Simulation summary

Crystal, Symmetry, System, Functional, Remark, Result
Chevrel-phase KMo6S8(01-12) slab, -, "outermost layer half a layer of S, subsurface Mo", DFT (r2SCAN), -, azimuthally averaged tensile surface stress 0.2 N/m
orthorhombic BiSbSe3, Pnma, Sb on Bi's site, r²SCAN+rVV10 with HSE06 band edges, further charges may be stable, (0/2+) level relative to the valence band maximum 0.23 eV; (0/2+) level's depth below the conduction band minimum 1.10 eV
ordered Sr0.5Ca0.5Se, "P4/nmm, #129", "N replacing Se, site 2c at 0.25 0.25 0.87", r²SCAN+rVV10 with HSE06 band edges, further charges may be stable, emission FWHM at 300 K for electron capture in charge state 0 0.46 eV
ScTeBr, "Pmmn, #59", -, r²SCAN+rVV10, -, monolayer electron affinity 4.49 eV; layer height h from lowest to highest nucleus 5.83 Å; monolayer strain on release from the crystal 0.0 %; interlayer d-spacing of the bulk 7.92 Å; min. interlayer contact length 3.99 Å